formula  space group  system  theory  remark  formation energy [eV]
ordered Hf0.5Zr0.5TiAs  #107  neutral antisite arsenic on the zirconium sublattice, 30-atom supercell, referenced to the pure elements  HSE06  doubtful: it includes the strain energy of another functional's geometry  3.70
ZrTi2Sn2S10  #156  neutral lithium at an interstitial site, 45-atom supercell, referenced to the pure elements  r2SCAN+rVV10  -  -1.90